First-principles data

MACE-MPA-0 (machine-learned potential) predicts that Pb3TaZr2O9 (space group P-3m1, #164) has an energy of formation of -2.48 eV/atom.
vdW-DF2 predicts that ScBi3Sb2Se9 (space group P3m1, #156) has an energy of formation of -0.54 eV/atom.
PBEsol predicts that Sn5SSe3Te (space group I4mm, #107) has an energy of formation of -0.39 eV/atom.
RPA@r²SCAN predicts that B2PN (space group I-42d, #122) has an energy of formation of -0.49 eV/atom.
r2SCAN gives Mn2Fe5Pd3 (space group P2/m, #10) (remark: doubtful: it includes the strain energy of another functional's geometry) an energy of formation of 0.09 eV/atom.
OFR2 gives Sc6AlGaO (space group P4/nmm, #129) (remark: doubtful: it includes the strain energy of another functional's geometry) an energy of formation of -0.96 eV/atom.
SevenNet-l3i5 (machine-learned potential) predicts that Ca3Ta2O3Te4 (space group P63, #173) has an energy of formation of -1.71 eV/atom.
rVV10 predicts that C16H8F2N2Te2 (space group P21/c, #14) has an energy of formation of -0.11 eV/atom.
PBEsol predicts that KPrS2 (space group R-3m, #166) has an energy of formation of -1.83 eV/atom.
r²SCAN-L predicts that VMo3B4 (space group Cmc21, #36) (Cmc21 order with 50% unlike pairs) (remark: doubtful: it includes the strain energy of another functional's geometry) has an energy of formation of -0.54 eV/atom.
HSE06+D3(BJ) predicts that ZrTeSe (space group P-3m1, #164) has an energy of formation of -1.29 eV/atom.
PBEsol gives Au3AsSe4 (space group P-43m, #215) an energy of formation of 0.10 eV/atom.
LAK gives YSc2Au3 (space group P4/mmm, #123) an energy of formation of -0.80 eV/atom.
HSE06 predicts that TaPt3 (space group Pm-3m) has an energy of formation of -0.66 eV/atom.
r²SCAN+D3(BJ) gives Ca2FeO3Br (space group P4/nmm, #129) (remark: not the ground state) an energy of formation of -2.56 eV/atom.
r2SCAN predicts that Pd4Cu3Sn2 (space group C2/m, #12) (remark: doubtful: it includes the strain energy of another functional's geometry) has an energy of formation of -0.32 eV/atom.